Calculated properties

Q: What does DFT (r2SCAN) give for O4TaTi in Cmmm?
A: The net magnetization is 0.15 Bohr magnetons per atom.

Task: estimate the DFT (r2SCAN) result for MnAu4 in I4/m.
Answer: net magnetization 0.87 Bohr magnetons per atom
In the lab, MnAu4 (I4/m) shows a saturation moment per atom of 0.83 μB (Ni4Mo type, extrapolated to 0 K).

Task: estimate the DFT (r2SCAN) result for Gd4O9Sr3 in R3.
Answer: net magnetization 0.00 Bohr magnetons per atom

Q: What does DFT (r2SCAN) give for CaFe2Ti2(PO4)6 in R3?
A: The net magnetization is 0.23 Bohr magnetons per atom.

Task: estimate the r2SCAN+rVV10 result for AlNi5Se2 in I4/mmm.
Answer: net magnetization 0.00 Bohr magnetons per atom

Q: What does DFT (r2SCAN) give for 3R-AgNiO2 in R-3m?
A: The net magnetization is 0.25 Bohr magnetons per atom.

Q: What does DFT (r2SCAN) give for Nb2O12P3 in C2/c?
A: The net magnetization is 0.06 Bohr magnetons per atom.

Q: What does r2SCAN+U give for Mo5O14 in P-1?
A: The net magnetization is 0.00 Bohr magnetons per atom.

Task: estimate the r2SCAN+rVV10 result for Cl4NaTc in P-1.
Answer: net magnetization 0.00 Bohr magnetons per atom

Task: estimate the r2SCAN+rVV10 result for F5HPu in C2/c.
Answer: net magnetization 0.00 Bohr magnetons per atom

Task: estimate the r2SCAN+rVV10 result for Ca4GaN in Cmcm.
Answer: net magnetization 0.04 Bohr magnetons per atom

Task: estimate the DFT (r2SCAN) result for IrNi in I4_1/amd.
Answer: net magnetization 0.00 Bohr magnetons per atom

Q: What does r2SCAN+rVV10 give for Br8CsHg2Pu in P-1?
A: The net magnetization is 0.42 Bohr magnetons per atom.

Q: What does r2SCAN+rVV10 give for Br2LaO2Pu in P4mm?
A: The net magnetization is 0.83 Bohr magnetons per atom.

Q: What does DFT (r2SCAN) give for gamma-Mo4O11 in Pnma?
A: The net magnetization is 0.00 Bohr magnetons per atom.

Task: estimate the DFT (r2SCAN) result for UCo2P2 in P4/nmm.
Answer: net magnetization 0.00 Bohr magnetons per atom